Calculated properties

| compound | system | functional | remark | result |
|---|---|---|---|---|
| amorphous SiO2 with 4.1 OH per nm² | reaction O-H* + MoO2Cl2 → O-MoO2Cl* + HCl at a full inhibitor layer of aniline (bound by aniline + OH* → C6H6N* + H2O; 3.4 per nm²), 1.45 nm² cell, gas at 10 Pa | transition-state theory on ωB97M-V//r²SCAN+rVV10 | not checked against measurements; one patch of a glass that a learned potential made; the slab has a lower form; with estimated vibrations | base-10 logarithm of the per-site net rate in s⁻¹ at 250 °C, assuming no competing reactions -11.0; base-10 logarithm of the per-site net rate in s⁻¹ at 400 °C, assuming no competing reactions -8.6; base-10 logarithm of the per-site net rate in s⁻¹ at 550 °C, assuming no competing reactions -7.1 |
| clean (100) surface of TiN | reaction WF6 → WF5* + F* at a full inhibitor layer of aniline (bound by aniline → C6H6N* + ½ H2; 4.5 per nm²), 10 Pa gas pressure, 1.78 nm² cell | transition-state theory on optB88-vdW//r²SCAN+rVV10 | not checked against measurements; from a constrained structure, not a true saddle; other bonds change too; the top may be a constrained point on the way into the layer; with estimated vibrations | base-10 logarithm of the per-site net rate in s⁻¹ at 250 °C, assuming no competing reactions -8.0; base-10 logarithm of the per-site net rate in s⁻¹ at 400 °C, assuming no competing reactions -6.2; base-10 logarithm of the per-site net rate in s⁻¹ at 550 °C, assuming no competing reactions -4.9 |
| a-Si3N4 surface bearing 4.3 NH2 groups and 4.3 NH groups per nm² | reaction N-H* + Hf(MeCp)2Me2 → N-Hf(MeCp)2Me* + CH4 (Hf(MeCp)2Me2 = dimethylbis(methylcyclopentadienyl)hafnium) at a full inhibitor layer of acetic acid (bound by AcOH + NH2* → C2H3O2* + NH3; 4.3 per nm²), 10 Pa gas pressure, 1.16 nm² cell | transition-state theory on HSE06-D3(BJ)//r²SCAN+rVV10 | not checked against measurements; a spectator ligand has slipped on or left its metal; its edge-sharing tetrahedra may be unusually reactive; one patch of a glass that a learned potential made; the slab has a lower form; with estimated vibrations | base-10 logarithm of the per-site net rate in s⁻¹ at 150 °C, assuming no competing reactions -24.9; base-10 logarithm of the per-site net rate in s⁻¹ at 250 °C, assuming no competing reactions -20.8; base-10 logarithm of the per-site net rate in s⁻¹ at 350 °C, assuming no competing reactions -17.9 |
| bare Ru(0001) slab | reaction [C5H6O2]H* + RuCp2 → [C5H6O2]Ru(C5H5)* + CpH (RuCp2 = bis(cyclopentadienyl)ruthenium) at a full inhibitor layer of acetylacetone (enol) (bound by Hacac → C5H7O2* + ½ H2; 2.5 per nm²), 10 Pa gas pressure, 1.57 nm² cell | transition-state theory on rev-vdW-DF2//r²SCAN+rVV10 | not checked against measurements; the product can fall back, so it assumes a further step that takes 1 s; with estimated vibrations | base-10 logarithm of the per-site net rate in s⁻¹ at 150 °C, assuming no competing reactions -23.2; base-10 logarithm of the per-site net rate in s⁻¹ at 250 °C, assuming no competing reactions -18.6; base-10 logarithm of the per-site net rate in s⁻¹ at 350 °C, assuming no competing reactions -15.1 |
| Si(110) slab with one H adsorbed on each Si atom of the top layer | reaction SiH4 → SiH3* + H* (opening one of the surface's Si-Si bonds), 10 Pa gas pressure, 1.25 nm² cell | transition-state theory on rev-vdW-DF2//r²SCAN+rVV10 | this method missed its lab check on sticking probabilities; the product can fall back, so it assumes a further step that takes 1 s; with estimated vibrations | base-10 logarithm of the per-site net rate in s⁻¹ at 150 °C, assuming no competing reactions -25.9; base-10 logarithm of the per-site net rate in s⁻¹ at 250 °C, assuming no competing reactions -20.9; base-10 logarithm of the per-site net rate in s⁻¹ at 350 °C, assuming no competing reactions -19.2; base-10 logarithm of the per-site net rate in s⁻¹ at 450 °C, assuming no competing reactions -18.2 |
| a-HfO2 (6.7 OH/nm²) | reaction O-[C5H13O2Si]* + Hf(MeCp)2Me(OMe) → O-Hf(MeCp)2(OMe)* + [C5H13O2Si]Me* (Hf(MeCp)2Me(OMe) = methoxo(methyl)bis(methylcyclopentadienyl)hafnium) at a full inhibitor layer of trimethoxy(propyl)silane (bound by Si(nPr)(OMe)3 + H* → SiC5H13O2* + CH4O; 2.5 per nm²), less one molecule per cell,, 10 Pa gas pressure, 1.19 nm² cell | transition-state theory on ωB97M-V//r²SCAN+rVV10 | not checked against measurements; a spectator ligand has slipped on or left its metal; an unconfirmed saddle; one patch of a glass that a learned potential made; the product can fall back, so it assumes a further step that takes 1 s; with estimated vibrations | base-10 logarithm of the per-site net rate in s⁻¹ at 150 °C, assuming no competing reactions -16.1; base-10 logarithm of the per-site net rate in s⁻¹ at 250 °C, assuming no competing reactions -16.3; base-10 logarithm of the per-site net rate in s⁻¹ at 350 °C, assuming no competing reactions -16.4 |
| a-Al2O3 (7.2 OH/nm²) | reaction O-H* + Mo(cht)(CO)3 → O-Mo(CO)3(cht·H)* (Mo(cht)(CO)3 = tricarbonyl(cycloheptatriene)molybdenum), 10 Pa gas pressure, 1.11 nm² cell | transition-state theory on optB88-vdW//r²SCAN+rVV10 | r2SCAN+rVV10 missed its lab check on sticking probabilities; a lower path may exist; includes a surface proton's move; one patch of a glass that a learned potential made; the product can fall back, so it assumes a further step that takes 1 s; the slab has a lower form; with estimated vibrations | base-10 logarithm of the per-site net rate in s⁻¹ at 150 °C, assuming no competing reactions -8.6; base-10 logarithm of the per-site net rate in s⁻¹ at 250 °C, assuming no competing reactions -9.8; base-10 logarithm of the per-site net rate in s⁻¹ at 350 °C, assuming no competing reactions -10.7; base-10 logarithm of the per-site net rate in s⁻¹ at 450 °C, assuming no competing reactions -11.3 |
| bare W(110) slab | reaction MoCl5 → MoCl4* + Cl* at a full inhibitor layer of 1-hexyne (bound by BuCCH → C6H9* + ½ H2; 5.4 per nm²), less one molecule per cell,, 10 Pa gas pressure, 1.48 nm² cell | transition-state theory on optB88-vdW//r²SCAN+rVV10 | not checked against measurements; an unconfirmed saddle; other bonds change too; the adsorbed precursor is ionized, so this holds only at about one per cell; the inhibitors move aside, over an unknown barrier; the product can fall back, so it assumes a further step that takes 1 s; the top may be a constrained point on the way into the layer; with estimated vibrations | base-10 logarithm of the per-site net rate in s⁻¹ at 250 °C, assuming no competing reactions -7.0; base-10 logarithm of the per-site net rate in s⁻¹ at 400 °C, assuming no competing reactions -8.5; base-10 logarithm of the per-site net rate in s⁻¹ at 550 °C, assuming no competing reactions -9.5 |
| bare Co(0001) slab | reaction Ru(EtCp)2 → Ru(EtCp)* + EtCp* (Ru(EtCp)2 = bis(ethylcyclopentadienyl)ruthenium) at a full inhibitor layer of (dimethylamino)trimethylsilane (bound by SiMe3(NMe2) → SiC5H14N* + ½ H2; 2.0 per nm²), less one molecule per cell,, 10 Pa gas pressure, 1.47 nm² cell | transition-state theory on r²SCAN+rVV10 | not checked against measurements; from a constrained structure, not a true saddle; the product can fall back, so it assumes a further step that takes 1 s; with estimated vibrations | base-10 logarithm of the per-site net rate in s⁻¹ at 150 °C, assuming no competing reactions 2.1; base-10 logarithm of the per-site net rate in s⁻¹ at 250 °C, assuming no competing reactions 1.6; base-10 logarithm of the per-site net rate in s⁻¹ at 350 °C, assuming no competing reactions 0.3 |
| bare Cu(111) | reaction Ru(EtCp)2 → Ru(EtCp)* + EtCp* (Ru(EtCp)2 = bis(ethylcyclopentadienyl)ruthenium) at a full inhibitor layer of CF3COOH (bound by CF3COOH → C2O2F3* + ½ H2; 6.1 per nm²), less one molecule per cell,, 1.48 nm² cell, gas at 10 Pa | transition-state theory on r²SCAN+rVV10 | not checked against measurements; a surface atom is drawn up, over an unknown barrier; from a constrained structure, not a true saddle; the adsorbed precursor is ionized, so this holds only at about one per cell; the final products' energy is unknown; the inhibitors move aside, over an unknown barrier; with estimated vibrations | base-10 logarithm of the per-site net rate in s⁻¹ at 150 °C, assuming no competing reactions -41.9; base-10 logarithm of the per-site net rate in s⁻¹ at 250 °C, assuming no competing reactions -34.0; base-10 logarithm of the per-site net rate in s⁻¹ at 350 °C, assuming no competing reactions -28.6 |
| wurtzite CoO(0001) with 5.7 bridging OH per nm² (a model of native cobalt oxide) | reaction [C4H9S]* + HfCl4 → Cl* + [C4H9S]HfCl3 at a full inhibitor layer of butanethiol (bound by BuSH + OH* → C4H9S* + H2O; 5.7 per nm²), less one molecule per cell,, 10 Pa gas pressure, 1.40 nm² cell | transition-state theory on HSE06-D3(BJ)//r²SCAN+rVV10 | not checked against measurements; from a constrained structure, not a true saddle; the constraint may raise the top; the products lie above the transition state; with estimated vibrations | base-10 logarithm of the per-site net rate in s⁻¹ at 150 °C, assuming no competing reactions -6.8; base-10 logarithm of the per-site net rate in s⁻¹ at 250 °C, assuming no competing reactions -4.0; base-10 logarithm of the per-site net rate in s⁻¹ at 350 °C, assuming no competing reactions -2.6 |
| amorphous Ta2O5 with 4.7 OH per nm² | reaction Ru(dmbd)(CO)3 → Ru(dmbd)(CO)2* + CO (Ru(dmbd)(CO)3 = tricarbonyl(2,3-dimethylbutadiene)ruthenium), 1.27 nm² cell, gas at 10 Pa | transition-state theory on rev-vdW-DF2//r²SCAN+rVV10 | this method missed its lab check on sticking probabilities; one patch of a glass that a learned potential made; other bonds change too; the slab has a lower form | base-10 logarithm of the per-site net rate in s⁻¹ at 150 °C, assuming no competing reactions -11.3; base-10 logarithm of the per-site net rate in s⁻¹ at 250 °C, assuming no competing reactions -9.3; base-10 logarithm of the per-site net rate in s⁻¹ at 350 °C, assuming no competing reactions -7.9; base-10 logarithm of the per-site net rate in s⁻¹ at 450 °C, assuming no competing reactions -6.9 |
| AlN(0001) with 75% of the surface Al atoms bearing NH2 and 25% bearing NH3 | reaction BuPO3H2 → PC4H10O3* + H* (BuPO3H2 = butylphosphonic acid), 10 Pa gas pressure, 1.00 nm² cell | transition-state theory on ωB97M-V//r²SCAN+rVV10 | r2SCAN+rVV10 missed its lab check on sticking probabilities; no saddle was found; the polar slab has an unscreened field; the product can fall back, so it assumes a further step that takes 1 s | base-10 logarithm of the per-site net rate in s⁻¹ at 150 °C, assuming no competing reactions 1.3; base-10 logarithm of the per-site net rate in s⁻¹ at 250 °C, assuming no competing reactions -2.0; base-10 logarithm of the per-site net rate in s⁻¹ at 350 °C, assuming no competing reactions -4.2; base-10 logarithm of the per-site net rate in s⁻¹ at 450 °C, assuming no competing reactions -5.8 |
| hydroxylated m-ZrO2(-111) surface (4.5 bridging OH/nm²) | reaction O-H* + Hf(MeCp)2Me2 → O-Hf(MeCp)2Me* + CH4 (Hf(MeCp)2Me2 = dimethylbis(methylcyclopentadienyl)hafnium), 10 Pa gas pressure, 1.33 nm² cell | transition-state theory on rev-vdW-DF2//r²SCAN+rVV10 | this method missed its lab check on sticking probabilities; a lower path may exist | base-10 logarithm of the per-site net rate in s⁻¹ at 150 °C, assuming no competing reactions 2.6; base-10 logarithm of the per-site net rate in s⁻¹ at 250 °C, assuming no competing reactions 1.7; base-10 logarithm of the per-site net rate in s⁻¹ at 350 °C, assuming no competing reactions 1.0; base-10 logarithm of the per-site net rate in s⁻¹ at 450 °C, assuming no competing reactions 0.6 |
| Cu2O(100) with 5.6 bridging OH per nm² (a model of copper's native oxide) | reaction MoCl5 → MoCl4* + Cl*, 1.43 nm² cell, gas at 10 Pa | transition-state theory on r²SCAN+rVV10 | this method missed its lab check on sticking probabilities; a lower path may exist; a spin crossing wasn't calculated; an electron probably moves on adsorption; includes a rearrangement of the surface; the product can fall back, so it assumes a further step that takes 1 s; the product is barely a minimum; with estimated vibrations | base-10 logarithm of the per-site net rate in s⁻¹ at 150 °C, assuming no competing reactions -7.0; base-10 logarithm of the per-site net rate in s⁻¹ at 250 °C, assuming no competing reactions -5.7; base-10 logarithm of the per-site net rate in s⁻¹ at 350 °C, assuming no competing reactions -4.7; base-10 logarithm of the per-site net rate in s⁻¹ at 450 °C, assuming no competing reactions -4.1 |
| bare Mo(110) slab | reaction MoCl5 → MoCl4* + Cl* at a full inhibitor layer of HCOOH (bound by HCOOH → CHO2* + ½ H2; 7.2 per nm²), 10 Pa gas pressure, 1.54 nm² cell | transition-state theory on rev-vdW-DF2//r²SCAN+rVV10 | not checked against measurements; each molecule is taken to wait as the bound ion; the adsorbed precursor is ionized, so this holds only at about one per cell; the inhibitors move aside, over an unknown barrier; the product can fall back, so it assumes a further step that takes 1 s; with estimated vibrations | base-10 logarithm of the per-site net rate in s⁻¹ at 250 °C, assuming no competing reactions -22.3; base-10 logarithm of the per-site net rate in s⁻¹ at 400 °C, assuming no competing reactions -20.4; base-10 logarithm of the per-site net rate in s⁻¹ at 550 °C, assuming no competing reactions -19.3 |